Computed values

We ran DFT-HSE06 on H_i in a-InGaZnO4 (quench rate 270 K/ps) (remark: a learned potential made the glass; not checked against measurements; only 14 of 32 sites gave a value; in r2SCAN it would probably ionise first at some sites; a larger cell would probably lower r2SCAN's barrier at some sites) and found that its standard deviation over sites of the lowest single-hop barrier (charge -1, from H on metal to a hydroxyl) is 0.45 eV. We ran DFT-r2SCAN on Al on Si's site next to interstitial Na in α-quartz SiO2 (P3221) (charge 0, C1 symmetry) and found that its mean distance from Al to 4 O neighbours (for the defect's Al) is 1.737 Å and its net spin moment is 0 μB. We ran ωB97M-V//PBE0-D3(BJ) on the gas-phase reaction Bi(OH)3 → Bi(OH)2 + OH (remark: not checked against measurements) and found that its bond dissociation enthalpy at 298 K is 328.4 kJ/mol, its Gibbs energy of reaction at 298 K and 1 bar is 279 kJ/mol, its Gibbs energy of reaction at 500 K and 1 bar is 247 kJ/mol and its Gibbs energy of reaction at 700 K and 1 bar is 215 kJ/mol. Measurements on Si (Fd-3m) find a defect level above the valence band of 0.95 eV (for Cr, donor (0/+), interstitial) and a defect level below the conduction band of 0.22 eV (for Cr, donor, 0/+, interstitial). When interstitial chromium (Cr(i)) in diamond cubic Si is calculated with DFT-HSE06 (remark: a lower state may be missing; a less sure level; may be too deep; less sure for a partly filled d or f shell; this method missed its lab check), the transition level above valence band (+1/0) is 1.03 eV and the transition level below conduction band (+1/0) is 0.11 eV. We ran r2SCAN+rVV10 on a surface Mo atom (bonded to H and 10 Mo, and to C and In of the adsorbate; 0.3 Å above the adsorbate-free surface's top heavy atom) beside the adsorbed product of the step InMe3 → InMe2* + Me* on bare Mo(110) slab (coverage 0.89 × 10¹⁴ cm⁻²) (remark: the product may have lower forms) and found that its bond length Mo-H is 2.14 Å, its shortest bond length Mo-Mo is 2.74 Å, its longest bond length Mo-Mo is 3.25 Å, its bond length Mo-C (to the adsorbate) is 2.23 Å and its bond length Mo-In (to the adsorbate) is 3.15 Å. We ran transition-state theory on optB88-vdW//r2SCAN+rVV10 on the reaction [C3H8N]* + Hf(NMe2)4 → NMe2* + [C3H8N]Hf(NMe2)3* (Hf(NMe2)4 = tetrakis(dimethylamido)hafnium) at a full inhibitor layer of trimethylamine (bound by NMe3 → C3H8N* + ½ H2; 3.2 per nm²), less one molecule per cell, on Ru(0001) (clean surface) (in-plane cell area 1.57 nm², pressure of the gas 10 Pa) (remark: not checked against measurements; from a constrained structure, not a true saddle; with estimated vibrations) and found that its log10 of the rate constant of the reaction from the adsorbed state in s⁻¹ (250 °C) is -0.8. When the gas-phase dissociative ionization e⁻ + ZnEt(vinyl) → Zn(vinyl) + C2H5⁺ + 2 e⁻ is calculated with PBE0-D3(BJ)//ωB97X-D3(BJ) (remark: not checked against measurements), the thermochemical threshold energy at 0 K is 10.93 eV. We ran rev-vdW-DF2 on RuH(PF3)4(ads) → RuH(PF3)3(ads) + PF3(ads) on RuAl(100) with Al termination and found that its Ru-P distance in the transition state (breaking bond) is 2.70 Å, its magnitude of the transition state's imaginary frequency (rigid slab) is 168 cm-1, its net Bader charge on the adsorbate in the transition state is -1.25 e and its zero-point correction to the forward barrier is 0.00 eV. When the reaction OH(surface) + HBr(g) → Br(surface) + H2O(g) on rearranged model of amorphous Al2O3 with OH termination in which bromine replaces 3.6 OH groups per square nanometer (periodic surface cell, 1.11 nm² in area) is calculated with HSE06//r2SCAN+rVV10 (remark: not checked against measurements; a rebuilt layer, which a real surface needn't reach; one patch of a glass that a learned potential made), the mean reaction energy (from zero up to this coverage) is -0.21 eV and the mean reaction energy (from 1.8 per nm² up to this coverage) is -0.09 eV. We ran B3LYP-D4/C-PCM on the fourth transition state in the aqueous cleavage of the Si-N bond of Si(NH2)2(OH)-NHSiH3 (a cluster model of silicon nitride) by water (helped by NH3) (3 further explicit waters, etchant at 1 mol/L, associative path; at this point: H transfer) and found that its Si-N distance (bond to the leaving group) is 2.067 Å and its magnitude of the imaginary frequency is 657 cm-1. We ran r2SCAN+rVV10 on the aminated (001) surface of monoclinic HfO2, bearing bridging NH2 and OH at 3.8 and 3.8 nm⁻², respectively, after adsorbing 7.6 HCl per nm² (periodic surface cell, 1.05 nm² in area) (remark: a rebuilt layer, which a real surface needn't reach; from a provisional projection; the starting surface has a lower form) and found that its mean Cl-Hf ICOHP (added Cl bonded to 1 Hf) is -2.34 eV and its mean Cl-Hf bond order ICOBI (added Cl bonded to 1 Hf) is 0.36. We ran HSE06 ΔSCF on r2SCAN geometries on a phosphorus–hydrogen defect pair (P(C)–H(i)) in 4H-SiC (P6_3mc) (4H polytype, charge 0, on the C site with 4 Si at 1.89 Å, atom: Si with 1 H at 1.54 Å, 3 C at 1.87 to 1.88 Å and 1 P at 2.23 Å, 1.5 Å from the defect) (remark: such values missed their lab check; the frozen core may make Si's shifts 10 to 20% too large) and found that its core-level Si 2p binding-energy shift (relative to the same site in the perfect crystal) is -0.51 eV and its core-level Si 2p binding-energy shift (relative to the mean over Si's sites in the perfect crystal) is -0.49 eV. When (Zn, Hf) co-doped layered hexagonal AlN with 8.33% Zn and 8.33% Hf on the cation sites, layers held flat (fully relaxed, single Al40Zn4Hf4N48 SQS) is calculated with r2SCAN+rVV10, the effective coordination number of Al is 4.5, the mean bond length of Al is 1.948 Å, the effective coordination number of Zn is 4.7, the mean bond length of Zn is 2.075 Å, the effective coordination number of Hf is 4.8 and the mean bond length of Hf is 2.070 Å. We ran HSE06 (partly with r2SCAN force constants) + T-matrix and Boltzmann transport on a selenium dopant on an oxygen site (Se(O)) in monoclinic Ga2O3 (O site (CN = 3, incl. 2 Ga_oct), charge 0, direction-averaged) (remark: the same calculation in r2SCAN missed its lab check) and found that its lattice thermal conductivity at 300 K (1e17 defects/cm³) is 16.2 W/(m K), its lattice thermal conductivity at 300 K (1e18 defects/cm³) is 16.2 W/(m K), its lattice thermal conductivity at 300 K (1e19 defects/cm³) is 16.0 W/(m K), its lattice thermal conductivity at 300 K (1e20 defects/cm³) is 14.3 W/(m K) and its lattice thermal conductivity at 300 K (1e21 defects/cm³) is 9.11 W/(m K). We ran DD-RSH-CAM on a tantalum dopant on an indium site (Ta(In)) in bixbyite In2O3 (24d site, 6-fold O coordination, mean distance 2.19 Å) and found that its distance from the Ta atom to its nearest neighbour, O (charge +2) is 1.95 Å and its displacement of the Ta atom from the lattice site (charge +2) is 0.01 Å. We ran LDA on r2SCAN+rVV10 geometries on a freestanding (110)-oriented monoclinic ZrO2 (P21/c) thin film with a thickness of 8 cation layers (each surface carrying 3 added H2O per 39 Å²) (remark: not checked against measurements) and found that its energy relative to the bulk monoclinic (P21/c) phase and free H2O at 0 K is -187.7 meV per cation.